Calculated properties

| Compound | Symmetry | Case | Method | Result |
|---|---|---|---|---|
| tetragonal Ca₃Mg₄Sc | P4/mmm | (110) face, 8.0 Å slab | r²SCAN+D3(BJ) | electronic density of states near the Fermi level (within about 0.2 eV) 1.059 states/eV per atom |
| rhombohedral K₂AgNiBr₆ | R3̄ | (101̄0) face, 4.2 Å slab | HSE | net magnetization 0.30 μB/atom |